V4Fe7RhSi4 (space group P-43m, #215) | r2SCAN meta-GGA (remark: doubtful; without LO-TO splitting) | ω_max(Γ): 378 cm⁻¹
Sr2GeO2S2 (space group C2/m, #12) | DFT (PBEsol) (remark: without LO-TO splitting) | ω_max(Γ): 674 cm⁻¹
RhPtNiGa (space group F-43m, #216), biaxially strained by +0.75% in the (110) plane | DFT-LDA | atomic orbital magnetic moment (most magnetic element): 0.039 μB | strain energy Es: 1.657 meV/atom | average in-plane normal stress (+ tensile, − compressive): 2.699 GPa
SrPbHgO2Cl2 (space group Cm, #8) | DFT (PBEsol) | Hill shear modulus: 15.38 GPa | Hill-averaged Young's modulus: 41.27 GPa | polycrystalline Poisson's ratio ν (Hill average): 0.342 | vL (polycrystal): 3.109 km s⁻¹ | vt (polycrystal): 1.523 km s⁻¹